| Formula | Space group | Case | Method | Surface energy [J/m2] |
|---|---|---|---|---|
| tetragonal V3Au2(110) slab | No. 139 | 6.5 Å thick layer | r²SCAN | 1.82 |